Simulation summary

Calculations on SnPtS2Se2 (space group P-3m1) with r2SCAN+D3(BJ) yield a ΔH_f of -0.5 eV atom⁻¹.
Calculations on CaMgC3 (space group Pmn21) with DFT (PBEsol) yield a ΔH_f of 0.0 eV atom⁻¹.